Task: estimate the LDA result for rhombohedral BAlAsSb (R3m, rhombohedral).
Answer: B_0 85 GPa

Task: estimate the MACE-MPA-0 (machine-learned potential) result for hexagonal MgAg₆P₄ (P6̄m2, hexagonal).
Answer: arithmetic mean of the Voigt and Reuss shear moduli 5.75 GPa, polycrystalline Young's modulus (Hill) 16.84 GPa, C11 86.85 GPa, C12 82.31 GPa, C13 67.83 GPa and C33 97.84 GPa

Q: What does GFN1-xTB (tight binding) give for hexagonal TiMoS₄ (P6̄m2, hexagonal) (+0.75% [11̄00] uniaxial strain) (remark: doubtful: it relaxed to a cell whose proportions differ from the given one's by over 8%)?
A: The strain energy per atom is 0.405 meV/atom and the axial stress under uniaxial loading (tensile positive) is 0.899 GPa.

Task: estimate the LDA result for monoclinic PbGeS₃ (Cm, monoclinic).
Answer: mass per unit volume 5.230 g/cm^3, ⟨d_NN⟩ 2.395 Å, a-axis length 17.35 Å, unit-cell parameter b 3.527 Å, unit cell dimension c 8.313 Å and conventional-cell β 110.1 deg
As measured, PbGeS3 (monoclinic, P21/c) has a density of 5.05 g/cm³.